Simulation summary

Q: What does harmonic transition-state theory on r2SCAN+rVV10//rev-vdW-DF2 give for the reaction Cu(CH3N(CH3)CH2C(CH3)O)(dmap)* → Cu(dmap)* + CH3N(CH3)CH2C(CH3)O* on Al/Cu-terminated θ-CuAl2(101) (dmap: 1-dimethylamino-2-propoxide) (remark: the same calculation in rev-vdW-DF2 missed its lab check on barriers)?
A: The log10(k$_{rev}$/s⁻¹) at 300 °C, per site at unit coverages is -4.8.

Q: What does LAK on r2SCAN geometries give for an In atom (bonded to 6 O; 3.77 Å from the defect) at an O vacancy (charge 0; the missing O was bonded to 3 In; nearest metals In at 1.8 Å, In at 1.9 Å, In at 2.4 Å, Zn at 3.0 Å and In at 3.8 Å) in amorphous In-Zn oxide (In:Zn = 5:1) (remark: such values missed their lab check, which had only other elements; a learned potential made the glass; the sign means little, as η is near 1)?
A: The ¹¹⁵In quadrupolar coupling constant C_Q is 119 MHz.

Task: estimate the harmonic transition-state theory on rev-vdW-DF2 result for the reaction MoO2(acac)2* → MoO2(CH3C(O)CHC(CH2)O)(acac)* + H* on Mo(321) precovered with 1.2 acac per nm² (1.67 nm² cell, acac: acetylacetonate) (remark: this method missed its lab check on clean surfaces' barriers; may be too fast, as any rise to the separated fragments isn't counted).
Answer: log10 of the rate constant of the forward reaction in s⁻¹ at 200 °C 3.9, log10 of the rate constant of the forward reaction in s⁻¹ at 300 °C 5.5, log10 of the rate constant of the forward reaction in s⁻¹ at 400 °C 6.6 and log10 γ (reaction probability per gas-phase collision with the surface, no blocking by the layer, 300 °C) 0.0

Q: What does PBEsol give for a Mn adatom on Ru(10$\bar{1}$0)?
A: The shortest interatomic distance to Ru at the top of the lowest hopping barrier is 2.27 Å, the vertical distance above the clean surface's outermost atom at the saddle of the minimum-barrier hop is 1.48 Å, the Bader charge at the transition state of the lowest-barrier hop is 0.50 e and the abs(m$_{s}$) of the adatom from Hirshfeld partitioning, saddle point of the lowest-barrier hop is 3.90 μ_B.

Task: estimate the PBE0-D3(BJ)//ωB97X-D3(BJ) result for the gas-phase reaction between AlF$_{3}$ and GeH$_{2}$ yielding the insertion product Al(GeH$_{2}$F)F$_{2}$ (remark: a species has a lower isomer).
Answer: H(products) − H(reactants) at 298 K -80.0 kJ mol⁻¹

Task: estimate the r2SCAN+rVV10 result for one Si atom on free-standing graphene with a trivacancy (at the transition state for passing through) (remark: bonds of the sheet break open; the top is no saddle, but the path's highest minimum).
Answer: total magnetic moment 0.00 μ_B

Q: What does r2SCAN+rVV10//rev-vdW-DF2 give for the cod* → cyclo[CH$_{2}$CH$_{2}$CHCHCH$_{2}$CHCHCH]* + H* step on a Rh(100) slab (cod: 1,5-cyclooctadiene) (remark: the same calculation in rev-vdW-DF2 missed its lab check)?
A: The E$_{TS}$ − E$_{IS}$, with the adsorbed reactant as initial state is 0.08 eV and the transition-state energy relative to the gas-phase reactant is -2.73 eV.

Q: What does HSE06 on r2SCAN+rVV10 geometries give for Pca2₁ Hf$_{0.5}$Zr$_{0.5}$O$_{2}$ with 3.12% Zn on cation sites, compensated by vacancies on 1.56% of O sites ((001)-oriented film at -2% epitaxial strain, biaxial, one Zr$_{16}$Hf$_{15}$ZnO$_{63}$ special quasirandom structure, uniform switching through the t-phase)?
A: The calculated band gap (at the transition state) is 5.43 eV.

Task: estimate the HSE06 result for a Si dangling bond (backed by two Si and one Ge, a centre of the Pb family) with added CH3 near the interface of SiO$_{2}$ layer on Si$_{0.75}$Ge$_{0.25}$(001) strained to match silicon in-plane (depth in Si$_{0.75}$Ge$_{0.25}$ = 0.9 Å, relative to interface 1) (remark: one site in one model; its depth differs with its charge).
Answer: total spin magnetisation in charge state 0 0.00 μ_B

Q: What does transition-state theory on RPBE//r2SCAN+rVV10 give for the reaction O-H* + (O)2Ta(NtBu)(NEt2)* → (O)3Ta(NtBu)* + HNEt2 (later ligand exchange; following O-H* + Ta(NtBu)(NEt2)3 → O-Ta(NtBu)(NEt2)2* + HNEt2 and then O-H* + O-Ta(NtBu)(NEt2)2* → (O)2Ta(NtBu)(NEt2)* + HNEt2; the grafted Ta is bonded to two O and one OH of the surface) on hydroxylated α-Al2O3(0001), with 15.3 bridging OH per nm² (1.37 nm² cell) (remark: r2SCAN+rVV10 missed its lab check on barriers)?
A: The decadic logarithm of the unimolecular rate constant in s⁻¹ for barrier crossing at 100 °C is 10.6, the decadic logarithm of the unimolecular rate constant in s⁻¹ for barrier crossing at 200 °C is 11.1, the decadic logarithm of the unimolecular rate constant in s⁻¹ for barrier crossing at 300 °C is 11.4 and the decadic logarithm of the unimolecular rate constant in s⁻¹ for barrier crossing at 400 °C is 11.7.

Task: estimate the LDA result for wurtzite ZnO with Na on 4.17% of the cation sites and Y on 4.17% of the cation sites (stress-free, one quasi-random Zn44Na2Y2O48 cell, lowest unconstrained path found for polarization reversal in 48 formula units) (remark: not checked against measurements).
Answer: ferroelectric switching barrier 59.5 meV per formula unit

Task: estimate the r2SCAN+rVV10 result for the band of the skeletal bend at Si bonded to four O (mixed with the skeletal bend at O bonded to C and Si; the lower in wavenumber of 2 such; 5 modes per cell) at the reacting site after the step O-H* + Si(OEt)4 → O-Si(OEt)3* + EtOH on a-InGaZnO$_{4}$ (6.9 OH/nm²) (1.2 nm² per periodic cell) (remark: not checked against measurements; one small patch, and a learned potential made the glass; the product may have lower forms; less sure, as it couples to atoms that were held).
Answer: infrared intensity I$_{⊥}$ (per cell, field perpendicular to the surface plane) 9.5 km/mol

Q: What does PBEsol ΔSCF on r2SCAN+rVV10 geometries give for an F atom (in C4F5; bonded to C; F-C 1.30 Å) of reacted hexafluorobutadiene (split into C5H3F5 (with CH3 from the slab, with no bond to the surface) and F (on Si)) on amorphous SiO$_{2}$ bearing 4.1 silicon-bound CH$_{3}$ groups per square nanometer (adsorption density 0.69 nm⁻²) (remark: not checked against measurements; one small patch, and a learned potential made the glass; other products may be lower)?
A: The ΔBE F 1s vs. gaseous C$_{4}$F$_{6}$ reference (F bonded to C, r(F–C) 1.35 Å) is -0.15 eV.

Task: estimate the ωB97M-V//r2SCAN+rVV10 result for NF$_{3}$ on the aminated (001) surface of monoclinic HfO$_{2}$, carrying 3.8 bridging NH$_{2}$ and 3.8 bridging OH groups per nm² (coverage 0.95 per nm², reacted: split into NF2 (on N) and F (on Hf), 1 F-N bond opened) (remark: not checked against measurements; the surface is metastable, as it has a lower form; other products may be lower).
Answer: energy change on reactive adsorption of the gas-phase molecule (negative if exothermic) -2.85 eV

Task: estimate the r2SCAN+rVV10 result for a surface Ta atom (bonded to H and 10 Ta, and to Si of the adsorbate; 0.1 Å above the adsorbate-free surface's top heavy atom; one of 4 alike) beside the adsorbed product of the step Si2H6 → SiH3* + SiH3* on uncovered (110) face of tantalum (adsorption density 0.81 nm⁻²) (remark: the product may have lower forms).
Answer: Ta–H bond length 1.92 Å, minimum Ta–Ta bond length 2.77 Å, d$_{max}$(Ta–Ta) 3.40 Å and Ta–Si bond length to the adsorbate 2.63 Å

Task: estimate the r2SCAN result for a near-interface Si dangling bond with Si-Ge, Si-O and Si-Si back bonds in the stack of SiO$_{2}$ on Si$_{0.5}$Ge$_{0.5}$(001) biaxially strained to match Si (0.7 Å into the Si0.5Ge0.5 from interface 2, total charge 0, reaction: Si-H → bare Si + H on a nearby anion) (remark: one path at one site in one model; the same calculation in HSE06 missed its lab check).
Answer: activation energy of the forward reaction 3.19 eV, E$_{a}$,rev 0.55 eV and reaction energy (negative = exothermic) 2.64 eV

Task: estimate the rev-vdW-DF2 result for the reaction Ir(MeCp)(cod)* → Ir(cyclo[CCH2CH2CHCHCH2CH2CH])(MeCp)* + H* on Ir(211) precovered with 7.7 O per nm² (1.82 nm² cell, cod: 1,5-cyclooctadiene) (remark: this method missed its lab check on clean surfaces' barriers).
Answer: transition-state energy relative to the gas-phase reactant -0.39 eV

Q: What does PBE0-D3(BJ)/SMD//B3LYP-D4 give for the aqueous SiF$_{3}$-OSiH$_{3}$ + H$_{3}$PO$_{4}$ reaction (Si–O cleavage, SiO$_{2}$ cluster model) (1 extra explicit H2O, 1 M etchant, associative mechanism) (remark: this method missed its lab check)?
A: The free energy of the adduct INT4 relative to the isolated reactants at 25 °C is 50.2 kJ mol⁻¹, the ΔG(TS5, Si-O breaking) at 25 °C relative to separated reactants is 62.7 kJ mol⁻¹ and the Gibbs free energy change from the separated reactants to the product complex at 25 °C is 35.4 kJ mol⁻¹.

Q: What does RPBE on rescaled rev-vdW-DF2 geometries give for inward diffusion of O on Si/Ti-terminated TiSi$_{2}$ (C54) (131) (axes a < b < c, 1.4 O atoms/nm², from the most stable surface site to the most stable site at most 2.15 Å below the surface) (remark: not checked against measurements)?
A: The E$_{a}$ (overall, without ZPE) is 2.37 eV.

Task: estimate the r2SCAN result for vacancy-compensated Ba-doped Hf$_{0.5}$Zr$_{0.5}$O$_{2}$ in the antipolar Pbca structure, 3.12% Ba on cation sites, 1.56% V_O on O sites (in-plane lattice fixed to the polar phase's (111) plane at 0% biaxial strain, most stable orientation of this phase, one Zr$_{16}$Hf$_{15}$BaO$_{63}$ special quasirandom structure) (remark: not checked against measurements).
Answer: shortest cell edge in the pseudocubic setting 5.046 Å, intermediate axis length of the pseudocubic unit cell 5.115 Å and long-axis lattice parameter of the pseudocubic cell 5.280 Å

Q: What does ωB97M-V//ωB97X-D3(BJ) give for the gas-phase reaction of (η5-C5H5)In with HCl to form InCl and C5H6 (remark: this method missed its lab check on activation energies)?
A: The enthalpy of activation at 298 K (singlet pathway, from separated reactants) is 42.0 kJ mol⁻¹.

Q: What does LC-ωPBE-D3(BJ)/SMD//B3LYP-D4 give for OH⁻-mediated W–O bond scission in the WO$_{3}$ model cluster WO$_{2}$(OH)-OWO$_{2}$OH in water (explicit solvation by 6 extra waters, 1 molar etchant, hydrolytic mechanism) (remark: this method missed its lab check; the metal has fewer neighbors than in many solids, so may react far more easily than its film; the metal may hold too few waters; ωB97M-V's barriers on metals are below measured ones; forms with a further bridge, which can be much lower, were left out)?
A: The ΔG‡ at 25 °C (maximum rise in G from the reactants or any prior minimum) is 39.0 kJ mol⁻¹ and the log10 of the per-bond transition state theory rate in s⁻¹ at 25 °C in 1 M etchant is 6.0.

Q: What does ωB97M-V//r2SCAN+rVV10 give for the reaction YCl3(CH3CN)* + CH3CN(g) → YCl3(CH3CN)2* at a top Y atom (originally bonded to 5 O) on bare (111) facet of bixbyite-structured Y$_{2}$O$_{3}$ (1.94 nm² slab cell) (remark: not checked against measurements; a state may be metastable)?
A: The ligand-uptake reaction energy is -0.44 eV.

Task: estimate the r2SCAN result for an O atom (of a hydroxyl; neighbours In at 2.09 Å (which has 5 O), In at 2.14 Å (6 O), In at 2.55 Å (6 O); H at 0.992 Å; 0.99 Å from the defect) at interstitial H (charge +1; as a hydroxyl; nearest metals In at 2.5 Å, In at 2.5 Å, In at 2.8 Å, In at 3.0 Å and In at 3.1 Å) in amorphous In-Ga mixed oxide with a molar In-to-Ga ratio of 2:1 (remark: such values missed their lab check; a learned potential made the glass; the sign means little, as η is near 1).
Answer: ¹⁷O C_Q 4.69 MHz and quadrupolar asymmetry 0.99